According to DFT (LDA), ScAl5N6 [P3m1] has a mean electron effective mass of 0.97 m_e. At the DFT-PBEsol level, SrHfO3 [Imma] shows a mean electron effective mass of 0.56 m_e. According to r2SCAN+D3(BJ), demicheleite-(Cl) (bismuth sulfochloride) has a mean electron effective mass of 0.66 m_e. According to DFT-PBE, TlMgLaMoO6 [F-43m] has a mean electron effective mass of 0.98 m_e. At the DFT-r2SCAN level, thenardite-type silver sulfate shows a mean electron effective mass of 0.47 m_e. At the DFT-PBE level, Sc5In2N7 [I4/mmm] (+1% biaxial strain in the (110) plane) (remark: doubtful: the gap is so narrow that the bands may be inverted) shows a mean electron effective mass of 0.25 m_e. According to DFT-PBEsol, rhombohedral BiFeO3 [R3c] (+2.4% biaxial strain in the (0001) plane) (remark: doubtful) has a mean electron effective mass of 4.10 m_e. At the DFT-r2SCAN level, HfSn3S8 [R-3m] (+0.5% biaxial strain in the (0001) plane) shows a mean electron effective mass of 0.41 m_e. At the DFT-PBE level, Cs2RbI3 [I4/mmm] shows a mean electron effective mass of 0.36 m_e. At the rVV10 level, 2H-tungsten disulfide [P6_3/mmc] shows a mean electron effective mass of 0.56 m_e. According to PBEsol+D3, sodium metasilicate [Cmc2_1] (+1.2% biaxial strain in the (010) plane) has a mean electron effective mass of 0.47 m_e. At the DFT-PBEsol level, Hf4Pt3NiGe4 [R3m] (on the lattice of Ti4Pt3NiGe4) shows a mean electron effective mass of 1.12 m_e.